- LaAl2Ge2 (P-3m1): DFT-r2SCAN net magnetic moment μ 0.00 Bohr magnetons per atom